Simulation summary

r²SCAN run on Ga6AsSb5 in No. 146, lead replacing gallium (Pb_Ga) (site 4 of 4), 1 in every 12 substituted finished: substitution energy E_sub = 1.36 eV
r²SCAN run on Mg3Pt12Ag in P4/mmm, Li substituting for Mg (site 1 of 2), 1 in 6 finished: substitution energy E_sub = 0.81 eV